With HSE06, we obtain for a defect pair of a Be atom occupying a Ga lattice site and a Ge atom occupying a Ga lattice site in monoclinic gallia (charge +1, spin 1/2, on the Ga site with 4 O at a mean 1.84 Å and the Ga site with 4 O at a mean 1.84 Å, about C1 symmetry, nucleus: O with 1 Be at 1.90 Å and 2 Ga at 2.09 to 2.12 Å, with the most spin) a p-projected spin magnetization within the atom's PAW sphere of 0.724 electrons.
With HSE06, we obtain for Ge on Al's site next to Y on Al's site in alpha-Al2O3 (R-3c) (charge 0, spin 1/2, about C3 symmetry, nucleus: O with 2 Al at 1.83 to 1.85 Å, 1 Ge at 2.12 Å and 1 Y at 2.27 Å, 2.12 Å from the atom with the most spin, mean of 3 alike) (remark: this charge is never the stable one) a p-projected spin magnetization within the atom's PAW sphere of 0.053 electrons.
With HSE06, we obtain for a defect pair of a native O interstitial and a native O interstitial in ferroelectric orthorhombic hafnium dioxide (charge +1, spin 1/2, about C1 symmetry, nucleus: O with 1 O at 1.43 Å and 3 Hf at 2.08 to 2.73 Å, part of the defect, 3.19 Å from the atom with the most spin) (remark: this charge is never the stable one; the electron may be partly the host's own) a p-projected spin magnetization within the atom's PAW sphere of 0.025 electrons.